First-principles data

| crystal | symmetry | functional | computed band gap [eV] |
|---|---|---|---|
| stannite CuZn2InSe4 | - | HSE06+D3 | 1.58 |
| orthorhombic Be2PN3 | Cmc2_1, orthorhombic | DFT-HSE06 | 6.33 |
| monoclinic Ca3Ga2N4 | C2/c, monoclinic | DFT-HSE06 | 3.18 |
| orthorhombic Lu3B5O12 | Pmna, orthorhombic | DFT-HSE06 | 7.17 |